Simulation summary

Task: estimate the rMS-RPBEl result for MoAu (Pmmn, orthorhombic).
Answer: density of states within about 0.2 eV of the Fermi level 0.613 states/eV per atom and mean Fermi velocity 4.370 10⁵ m/s

Q: What does WC give for NiInCu2 (I-4m2, tetragonal) (lattice parameters set to NiAgCu2 values)?
A: The density of states within about 0.2 eV of the Fermi level is 0.425 states/eV per atom, the mean Fermi velocity is 7.094 10⁵ m/s and the largest spin moment on one atom is 0.000 μB.

Task: estimate the r²SCAN+rVV10+SOC result for MnAsS4 (C2/m).
Answer: density of states within about 0.2 eV of the Fermi level 0.167 states/eV per atom, largest spin moment on one atom 2.857 μB and largest orbital moment on one atom, in size 0.002 μB

Q: What does MS-B86bl give for HfZr3Pd2 (P4mm, tetragonal) (P = 8 GPa)?
A: The density of states within about 0.2 eV of the Fermi level is 0.618 states/eV per atom.

Task: estimate the HSE result for niobium metal (Fddd, orthorhombic).
Answer: density of states within about 0.2 eV of the Fermi level 0.897 states/eV per atom and mean Fermi velocity 6.408 10⁵ m/s

Q: What does r²SCAN+D3(BJ) give for In4AsP3 (Pm-3m)?
A: The density of states within about 0.2 eV of the Fermi level is 0.572 states/eV per atom.

Q: What does r²SCAN give for CuPO2 (I-42d, tetragonal) (lattice parameters set to CuBO2 values)?
A: The density of states within about 0.2 eV of the Fermi level is 0.350 states/eV per atom.

Q: What does rev-vdW-DF2 give for SnPtS2Se2 (P-3m1) (+2% biaxial strain in the (0001) plane) (remark: doubtful: it relaxed to a cell whose proportions differ from the given one's by over 8%)?
A: The density of states within about 0.2 eV of the Fermi level is 0.167 states/eV per atom, the energy relative to the unstrained cell is 7.010 meV/atom and the mean in-plane stress, positive in tension is 2.458 GPa.

Task: estimate the HISS result for Nb3HfCN3 (P4mm, tetragonal).
Answer: density of states within about 0.2 eV of the Fermi level 0.340 states/eV per atom

Task: estimate the GGA-PBEsol result for BaSrCoNiO6 (F-43m).
Answer: density of states within about 0.2 eV of the Fermi level 0.726 states/eV per atom, spin polarisation near the Fermi level -72.12 %, shear modulus (Hill average) 65.96 GPa, Young's modulus (Hill average) 174.3 GPa, elastic constant C11 208.0 GPa and elastic constant C12 139.3 GPa

Q: What does GGA-PBEsol give for Ir3Rh (Pm-3m, cubic)?
A: The density of states within about 0.2 eV of the Fermi level is 1.021 states/eV per atom, the Drude plasma energy (mean over directions) is 9.975 eV and the resistivity times mean free path, ρλ (mean over directions) is 3.812 10⁻¹⁶ Ω m².

Q: What does BEEF-vdW give for NbTiMo2 (Imm2, orthorhombic)?
A: The density of states within about 0.2 eV of the Fermi level is 0.919 states/eV per atom and the mean Fermi velocity is 4.049 10⁵ m/s.